Computed values

trigonal ordered Mg₀.₅Zn₀.₅Te (P3m1) / GGA-PBEsol / elastic constant C13 27.21 GPa / elastic constant C33 78.92 GPa / elastic constant C44 12.02 GPa / Poisson's ratio (Hill average) 0.336 / longitudinal speed of sound in a polycrystal 3.659 km/s / transverse speed of sound in a polycrystal 1.818 km/s